With r2SCAN-D4//ωB97X-D3(BJ), we obtain for the reactant complex of the gas-phase abstraction Ru(CH2CHCH2)2(cod) + OH → Ru(cyclo[CH2CH2CHCHCH2CHCHCH])(CH2CHCH2)2 + H2O (doublet; cod: 1,5-cyclooctadiene) (remark: not checked against measurements) a ΔH(298 K) relative to separated reactants of -6.5 kJ mol⁻¹. With PW6B95-D3(BJ)//ωB97X-D3(BJ), we obtain for the reactant complex (RC) for the ligand-exchange reaction RhCl3 + GeH4 → RhHCl2 + GeH3Cl in the gas phase (singlet) (remark: not checked against measurements; a ground state's spin is unsure) a ΔH(298 K) relative to separated reactants of -57.8 kJ mol⁻¹. Calculations on the reactant complex (RC) for the ligand-exchange reaction SiH2ClCH3 + BH3 → SiH3Cl + BH2CH3 in the gas phase (singlet) with PBE0-D3(BJ)//ωB97X-D3(BJ) (remark: not checked against measurements) yield a ΔH(298 K) relative to separated reactants of -77.9 kJ mol⁻¹. With PW6B95-D3(BJ)//ωB97X-D3(BJ), we obtain for the gas-phase Ta(CH3)2I3 + Al(CH3)3 ligand-exchange product complex before dissociation into Ta(CH3)3I2 and Al(CH3)2I (singlet) (remark: not checked against measurements) a ΔH(298 K) relative to separated reactants of -75.5 kJ mol⁻¹. Calculations on the entrance-channel complex of the gas-phase Rh(CH2CHCH2)(CO)2 + PH3 → RhH(CH2CHCH2)(PH2)(CO)2 oxidative addition (singlet) with ωB97M-V//ωB97X-D3(BJ) (remark: not checked against measurements) yield a ΔH(298 K) relative to separated reactants of -36.4 kJ mol⁻¹. Calculations on the reactant complex of the gas-phase abstraction Ta(N(CH3)2)5 + CH3 → Ta(CH3NCH2)(N(CH3)2)4 + CH4 (doublet) with ωB97M-V//ωB97X-D3(BJ) (remark: not checked against measurements) yield a ΔH(298 K) relative to separated reactants of -6.8 kJ mol⁻¹. Calculations on the gas-phase SiH2(OCH3)2 + AlH3 ligand-exchange product complex before dissociation into SiH3OCH3 and AlH2(CH3O) (singlet) with r2SCAN-D4//ωB97X-D3(BJ) (remark: not checked against measurements) yield a ΔH(298 K) relative to separated reactants of -133.2 kJ mol⁻¹. With PW6B95-D3(BJ)//ωB97X-D3(BJ), we obtain for an intermediate of the gas-phase abstraction Ti(N(CH3)2)2Cl2 + H → Ti(N(CH3)2)2Cl + HCl (doublet, with both the old and the new bonds, off the path) (remark: not checked against measurements) a ΔH(298 K) relative to separated reactants of -36.7 kJ mol⁻¹. Calculations on an intermediate in the gas-phase ligand-exchange reaction TaBr5 + BCl3 → TaBr4Cl + BBrCl2 (singlet, with both the old and the new bonds) with PBE0-D3(BJ)//ωB97X-D3(BJ) (remark: not checked against measurements) yield a ΔH(298 K) relative to separated reactants of -2.6 kJ mol⁻¹. Calculations on the product complex of the gas-phase ligand exchange Ir(cod)Cp + Al(CH3)3 → Ir(CH3)(cod) + Al(CH3)2Cp (singlet; cod: 1,5-cyclooctadiene) with r2SCAN-D4//ωB97X-D3(BJ) (remark: not checked against measurements) yield a ΔH(298 K) relative to separated reactants of -11.8 kJ mol⁻¹. With ωB97M-V//ωB97X-D3(BJ), we obtain for the reactant complex of the gas-phase insertion Ni(tmeda)Cl2 + SiF2 → Ni(SiClF2)(tmeda)Cl (triplet; tmeda: tetramethylethylenediamine) (remark: not checked against measurements) a ΔH(298 K) relative to separated reactants of -84.3 kJ mol⁻¹. With ωB97M-V//ωB97X-D3(BJ), we obtain for the product complex for the gas-phase silylation reaction MoOF4 + SiHCl3 → MoO(SiCl3)F3 + HF (singlet) (remark: not checked against measurements) a ΔH(298 K) relative to separated reactants of 65.0 kJ mol⁻¹. Calculations on the product complex of the gas-phase abstraction Al(CH3CH(CH3)O)(CH3)2 + CF3 → Al(CH3CH(CH2)O)(CH3)2 + CHF3 (doublet) with ωB97M-V//ωB97X-D3(BJ) (remark: not checked against measurements) yield a ΔH(298 K) relative to separated reactants of -41.8 kJ mol⁻¹. With ωB97M-V//ωB97X-D3(BJ) (ωB97X-V for some structures), we obtain for the gas-phase WO(CH3)3Cl + Al(CH3)3 ligand-exchange product complex before dissociation into WO(CH3)4 and Al(CH3)2Cl (singlet) (remark: not checked against measurements) a ΔH(298 K) relative to separated reactants of -132.1 kJ mol⁻¹. Calculations on the reactant complex of the gas-phase insertion Ti(N(CH3)2)2Cl2 + SiF2 → Ti(N(CH3)2)2(SiClF2)Cl (singlet) with ωB97M-V//ωB97X-D3(BJ) (remark: not checked against measurements) yield a ΔH(298 K) relative to separated reactants of -31.7 kJ mol⁻¹. With r2SCAN-D4//ωB97X-D3(BJ), we obtain for the prereactive complex in the gas-phase abstraction reaction of Nb(CH3)3Cl2 with CH3 forming Nb(CH3)3Cl and CH3Cl (doublet) (remark: not checked against measurements) a ΔH(298 K) relative to separated reactants of 1.2 kJ mol⁻¹. With PW6B95-D3(BJ)//ωB97X-D3(BJ), we obtain for the gas-phase MoO2(CH3)Br + Al(CH3)3 ligand-exchange product complex before dissociation into MoO2(CH3)2 and Al(CH3)2Br (singlet) (remark: not checked against measurements) a ΔH(298 K) relative to separated reactants of -155.2 kJ mol⁻¹. Calculations on the reactant complex of the gas-phase ligand exchange Cu(acac)2 + SiCl4 → Cu(acac)Cl + SiCl3OC(CH3)(CHC(CH3)(O)) (doublet; acac: acetylacetonate) with PBE0-D3(BJ)//ωB97X-D3(BJ) (remark: not checked against measurements) yield a ΔH(298 K) relative to separated reactants of -23.0 kJ mol⁻¹. With r2SCAN-D4//ωB97X-D3(BJ), we obtain for the reactant complex of the gas-phase reaction Ru(C2H5)Cp(CO)2 + Si(NH2)(OSiH3)3 → Ru(NH2)Cp(CO)2 + Si(OSiH3)3(CH2CH3) (singlet; second reactant: a molecular model of an amino group on oxide; surface modeled: silicon oxynitride) (remark: not checked against measurements) a ΔH(298 K) relative to separated reactants of -24.3 kJ mol⁻¹. With PBE0-D3(BJ)//ωB97X-D3(BJ), we obtain for the reactant complex (RC) for the ligand-exchange reaction Ru(CH3)F4 + Al(CH3)3 → Ru(CH3)2F3 + Al(CH3)2F in the gas phase (quartet) (remark: not checked against measurements) a ΔH(298 K) relative to separated reactants of -99.0 kJ mol⁻¹. With PW6B95-D3(BJ)//ωB97X-D3(BJ), we obtain for the reactant complex of the gas-phase protolysis Ta(OH)I4 + H2O → Ta(OH)2I3 + HI (singlet) (remark: not checked against measurements) a ΔH(298 K) relative to separated reactants of -69.9 kJ mol⁻¹. Calculations on the reactant complex (RC) for the ligand-exchange reaction CuI + SiH2Cl2 → CuH + SiHCl2I in the gas phase (singlet) with r2SCAN-D4//ωB97X-D3(BJ) (remark: not checked against measurements) yield a ΔH(298 K) relative to separated reactants of -95.5 kJ mol⁻¹. Calculations on the reactant complex of the gas-phase oxidative addition RhCp + H2S → RhHCp(SH) (triplet) with r2SCAN-D4//ωB97X-D3(BJ) (remark: not checked against measurements) yield a ΔH(298 K) relative to separated reactants of -127.4 kJ mol⁻¹. With PBE0-D3(BJ)//ωB97X-D3(BJ), we obtain for an intermediate of the gas-phase ligand exchange Rh(acac)(cod) + AlCl3 → Rh(cod)Cl + Al(acac)Cl2 (singlet, with both the old and the new bonds; acac: acetylacetonate, cod: 1,5-cyclooctadiene) (remark: not checked against measurements) a ΔH(298 K) relative to separated reactants of -155.8 kJ mol⁻¹.